Calculations on an O atom (bonded to 2 In and 1 Zn; 2.70 Å from the defect) at interstitial H (charge +1; as a hydroxyl; nearest metals Zn at 2.4 Å, In at 2.6 Å, In at 2.7 Å, In at 3.0 Å and In at 3.1 Å) in amorphous In-Zn oxide (In:Zn = 5:1) with DFT-r2SCAN (remark: such values missed their lab check; a learned potential made the glass) yield a C_Q(¹⁷O) of 4.62 MHz and a quadrupolar asymmetry of 0.26.
Calculations on an O atom (bonded to 3 In and 1 Ga at 2.02 to 2.58 Å) in a-InGaZnO (In:Ga:Zn = 3:1:1) (pristine, quenched model 8) with LAK on r2SCAN geometries (remark: such values missed their lab check; a learned potential made the glass) yield a C_Q(¹⁷O) of 3.74 MHz.
Calculations on an O atom (bonded to 4 In; 3.46 Å from the defect) at an O vacancy holding one H (charge +1; as H on metal; the missing O was bonded to 3 In and 1 Ga; nearest metals Ga at 2.0 Å, In at 2.1 Å, In at 2.2 Å, In at 2.4 Å and In at 3.6 Å) in amorphous In-Ga oxide (In:Ga = 3:1) with DFT-r2SCAN (remark: such values missed their lab check; a learned potential made the glass) yield a C_Q(¹⁷O) of -1.78 MHz and a quadrupolar asymmetry of 0.48.
Calculations on an O atom (bonded to 3 Zn; 3.08 Å from the defect) at an O vacancy (charge +2; the missing O was bonded to 1 Ga and 3 Zn; nearest metals Zn at 2.5 Å, Zn at 2.7 Å, Zn at 2.8 Å, Zn at 2.9 Å and Ga at 3.0 Å) in amorphous ternary oxide containing gallium and zinc in a mole ratio of 1 to 2 with DFT-r2SCAN (remark: such values missed their lab check; a learned potential made the glass; includes a lasting rearrangement of the glass) yield a C_Q(¹⁷O) of 4.20 MHz and a quadrupolar asymmetry of 0.82.
Calculations on an O atom (bonded to 3 In; 3.40 Å from the defect) at interstitial H (charge -1; as a hydroxyl; nearest metals In at 2.6 Å, In at 2.7 Å, In at 2.7 Å, In at 2.8 Å and In at 2.9 Å) in In₂O₃ in the amorphous state with DFT-r2SCAN (remark: such values missed their lab check; a learned potential made the glass; it may ionize in a larger cell; metals trap two of the electrons, and in HSE06 such forms are almost never as stable as charge +1; includes a lasting rearrangement of the glass) yield a C_Q(¹⁷O) of 4.26 MHz and a quadrupolar asymmetry of 0.54.
Calculations on an O atom (bonded to 2 In and 1 Ga; 3.86 Å from the defect) at an O vacancy (charge +2; the missing O was bonded to 4 In; nearest metals In at 2.2 Å, In at 2.4 Å, In at 2.5 Å, In at 2.5 Å and In at 3.0 Å) in a-InGaZnO (In:Ga:Zn = 3:2:1) with LAK on r2SCAN geometries (remark: such values missed their lab check; a learned potential made the glass) yield a C_Q(¹⁷O) of 4.50 MHz.
With HSE06 on r2SCAN geometries, we obtain for an O atom (bonded to 3 Ga; 3.49 Å from the defect) at interstitial H (charge -1; as a hydroxyl; nearest metals Ga at 2.5 Å, Ga at 2.7 Å, In at 2.7 Å, In at 2.7 Å and Zn at 2.8 Å) in a-InGaZnO (In:Ga:Zn = 1:4:1) (remark: such values missed their lab check; a learned potential made the glass; metals trap two of the electrons, and in HSE06 such forms are almost never as stable as charge +1; includes a lasting rearrangement of the glass) a C_Q(¹⁷O) of 6.06 MHz.
With DFT-r2SCAN, we obtain for an O atom (bonded to 2 Ga and 1 Zn; 3.02 Å from the defect) at an O vacancy holding two H (charge +2; as one H on metal and a hydroxyl; the missing O was bonded to 2 Ga and 1 Zn; nearest metals Ga at 1.8 Å, Zn at 2.2 Å, Ga at 2.9 Å, Zn at 3.1 Å and Ga at 3.2 Å) in amorphous ternary oxide containing gallium and zinc in a mole ratio of 1 to 1 (remark: such values missed their lab check; a learned potential made the glass) a C_Q(¹⁷O) of 5.98 MHz and a quadrupolar asymmetry of 0.12.